Calculated properties

| Formula | Case | Method | Remark | Result |
|---|---|---|---|---|
| the reaction TiCl4(g) + 4 SiH3N(CH3)2(g) → TiSi2(s) + 4 CH3NCH2(g) + 2 SiCl2(g) + 8 H2(g) | - | optB88-vdW//rev-vdW-DF2 | this method missed its lab check, putting depositions too far uphill | electronic reaction energy 8.75 eV; reaction free energy with each gas at 1 bar (200 °C) 2.28 eV; reaction free energy with each gas at 1 bar (300 °C) 1.15 eV; reaction free energy with each gas at 1 bar (400 °C) 0.00 eV |
| β-Si3N4(0001) with 6.0 NH2/nm² and 6.0 NH/nm² | band of the rock of NH2 bonded to Si (one mode per cell) at the reacting site after the step N-H* + SiMe3Cl → N-SiMe2Cl* + CH4, computational cell 1.5 nm² in area | rev-vdW-DF2 | such values missed their lab check in r2SCAN+rVV10; the product may have lower forms; less sure, as it couples to atoms that were held | harmonic wavenumber 870 cm-1 |
| gaseous Mg(vinyl)Cl | name: chloro(vinyl)magnesium | ωB97X-D3(BJ) | - | Mg-C distance (center to ligand) 2.053 Å; Mg-Cl distance 2.186 Å; C-Mg-Cl angle 178 degrees |
| O2 interstitial in amorphous In2O3 | E_F = E_CBM, with respect to O2(g), site bordering a void, geometry at charge 0: spin-triplet O2, both O atoms without metal bonds | DD-PBE0 | a learned potential made the glass; not checked against measurements, and a related check on crystals missed; without dispersion; one site in one model; includes a lasting rearrangement of the glass | formation energy (charge -2) 0.77 eV |